Formula	Case	Method	Remark	¹⁷O quadrupole coupling C_Q (eQV_zz/h) [MHz]	Quadrupole asymmetry parameter η
a-InGaZnO4 obtained at a quenching rate of 3 K ps⁻¹	O atom (neighbours Ga at 1.84 Å (which has 4 O), Ga at 1.91 Å (5 O), Zn at 2.09 Å (4 O), In at 2.65 Å (6 O); 2.54 Å from the defect) at interstitial H (charge -1; as H on metal; nearest metals Zn at 1.8 Å, Zn at 2.0 Å, Ga at 2.0 Å, Ga at 2.8 Å and Zn at 3.1 Å)	LAK on r2SCAN geometries	such values missed their lab check; a learned potential made the glass; usually not the lowest form at this charge	-3.18	0.74